Simulation summary

When gaseous AuCl(C2H4) (name: chloro(ethylene)gold) is calculated with ωB97X-D3(BJ), the Au-Cl distance is 2.254 Å, the Au-C distance (center to ligand) is 2.164 Å and the C2H4-Au-Cl angle is 180 degrees.

We ran ωB97X-D3(BJ) on gaseous AuCl⁻ (doublet, anion of: gold monochloride) and found that its Au-Cl distance is 2.418 Å.

We ran ωB97X-D3(BJ) on gaseous AuCl2⁻ (singlet, anion of: gold dichloride) and found that its Au-Cl distance (center to ligand) is 2.295 Å and its Cl-Au-Cl angle is 180 degrees.